Within r²SCAN, In4Au2Eu (Pnma) (remark: the magnetic order is undecided) is found to have a total magnetic moment per atom of 0.00 μB/atom.
Within r²SCAN, Zn2AuAlS4 (R-3m) is found to have a total magnetic moment per atom of 0.00 μB/atom.